Calculated properties

Fe-on-In substitutional defect near the amorphous HfO2/amorphous In3GaZn2O8 heterointerface, 0.7 Å into the amorphous In3GaZn2O8 from interface 2, at a site bonded to 6 O by HISS (remark: one site in one model; the glass itself may hold the carrier; includes a wider rearrangement of the stack; not converged with the cell's size) → (+2/+1) charge transition level above the VBM of amorphous In3GaZn2O8 0.25 eV